methylated amorphous SiO2 (a model of SiOCH), with 2.8 Si-CH3 and 1.4 OH per nm², carrying the product of O-H* + Ru(C6H6)(chd) → O-Ru(C6H6)(chd·H)*, reaction Ru(C6H6)(chd·H)* + H2 → RuH(C6H6)(chd·H)* + H* (with that H on an atom that held the fragment), 1.45 nm² cell, gas at 10 Pa by transition-state theory on optB88-vdW//r2SCAN+rVV10 (remark: not checked against measurements; a lower path may exist; one patch of a glass that a learned potential made; the slab may have a lower form; with estimated vibrations) => log10 of the rate constant from the adsorbed state in s⁻¹ at 250 °C -1.4